r2SCAN run on Hf1 In1 O5 Sc1 (space group Pnma, no. 62), (011) face finished: ionisation energy = 6.3 eV
r2SCAN run on Ga5 Ir1 O15 Si3 (space group P21/m, no. 11), (001) face finished: ionisation energy = 6.6 eV
r2SCAN run on Al1 Cs2 Ga1 O8 Ti2 (space group P21, no. 4), (100) face finished: ionisation energy = 5.8 eV
r2SCAN run on Ge1 O3 Tl2 (space group Cmc21, no. 36), (310) face finished: ionisation energy = 4.5 eV